First-principles data

r²SCAN predicts that tetragonal Ag₆AuCuSc₄ (No. 107) has an elastic modulus C33 of 179.7 GPa, an elastic modulus C44 of 48.20 GPa, a VRH Poisson's ratio of 0.325, a longitudinal sound speed in the polycrystalline material of 4.362 km/s, a v_t (polycrystal) of 2.221 km/s and a Debye temperature from elastic constants of 282.2 K.
r²SCAN predicts that rhombohedral ordered Cd₀.₂Hg₀.₄Zn₀.₄Se (No. 160) has an elastic modulus C33 of 101.7 GPa, an elastic modulus C44 of 15.13 GPa, a VRH Poisson's ratio of 0.352, a longitudinal sound speed in the polycrystalline material of 3.474 km/s, a v_t (polycrystal) of 1.658 km/s and a Debye temperature from elastic constants of 186.1 K.
GGA-PBEsol predicts that rhombohedral AlLiAg₂Sc₄ (No. 166) has an elastic modulus C33 of 138.6 GPa, an elastic modulus C44 of 28.85 GPa, a VRH Poisson's ratio of 0.308, a longitudinal sound speed in the polycrystalline material of 5.045 km/s, a v_t (polycrystal) of 2.657 km/s and a Debye temperature from elastic constants of 328.7 K.
r²SCAN gives tetragonal Ga₃Ir₂Fe (No. 123) an elastic modulus C33 of 375.5 GPa, an elastic modulus C44 of 104.8 GPa, a VRH Poisson's ratio of 0.303, a longitudinal sound speed in the polycrystalline material of 5.219 km/s, a v_t (polycrystal) of 2.774 km/s and a Debye temperature from elastic constants of 391.9 K.